Computed values

cubic SrZrO3 (space group Pm-3m), (110) surface / r²SCAN (remark: may be polar) / surface energy 3.63 J/m2
half-Heusler ZrIrAs (space group F-43m), (110)-oriented surface / r²SCAN / work function φ 3.83 eV
hafnium pyroarsenate (space group P21) / r²SCAN / incompressibility 45 GPa
La6NiCu2Ge3 (space group P21/m) / r²SCAN / mass density 6.57 g/cc / energy relative to competing phases 74 meV atom⁻¹ / cohesive energy 4.56 eV/atom / D(EF) 0.66 per eV per atom
Bi2PtO4 (space group P4/ncc), (110)-oriented surface / r²SCAN / surface energy 0.65 J/m2
KTa8C4Se8 (space group P-3m1) / r²SCAN / enthalpy of formation -0.96 eV/atom
CsAgHfTe2Se (space group P21/m) / r2SCAN+rVV10 / volume per atom 31.2 Å^3/atom
HfTi2N3 (space group I4/mmm), (110)-oriented surface / r²SCAN / surface energy 1.50 J/m2
InGa3Te4 (space group R3m) / r²SCAN / ε∞ (r2SCAN) 8.70
LiCa2AlAs2Se (space group P2/m), start: r²SCAN / GW (G₀W₀@r2SCAN) / theoretical band gap 2.13 eV
TaNi (space group P4/nmm) / r²SCAN / incompressibility 228 GPa
Mg3CoV4P16O48 (space group P2) / r2SCAN+U / enthalpy of formation -2.51 eV/atom
Ni5OF8 (space group P-1) / r2SCANh / theoretical band gap 3.67 eV
CdGaAlGeP4 (space group I-4) / r²SCAN / incompressibility 81 GPa
Be4CdPo4Te (space group I-4) / r²SCAN / enthalpy of formation -0.22 eV/atom
potassium sulfide (space group Amm2) / HSE / theoretical lowest direct bandgap 3.24 eV